Calculated properties

When LaIrIn (space group C2/m, #12) is calculated with r²SCAN, the interband ε2 (3 eV) is 12 and the interband ε2 (5 eV) is 9.6.
When Sr2MgAg4Ge3 (space group P-4m2, #115) is calculated with r²SCAN, the interband ε2 (3 eV) is 8.4 and the interband ε2 (5 eV) is 5.2.
When ScMg3Ag (space group C2/m, #12) is calculated with r²SCAN, the interband ε2 (3 eV) is 11 and the interband ε2 (5 eV) is 3.3.
We ran r²SCAN on Cu2ZrIn (space group P63/mmc, #194) and found that its interband ε2 (0.5 eV) is 18, its interband ε2 (0.75 eV) is 18, its interband ε2 (1 eV) is 19, its interband ε2 (1.25 eV) is 21, its interband ε2 (1.5 eV) is 19 and its interband ε2 (2 eV) is 28.